First-principles data

| formula | space group | theory | volume [Å³/atom] |
|---|---|---|---|
| Se3 Ta1 | Pnma, no. 62 | optB86b-vdW | 21.4 |